First-principles data

formula, space group, functional, formation energy from the elements [eV per atom]
Ca2Ga2Al2Se7S, Pm, PET-OMat-S (machine-learned potential), -1.06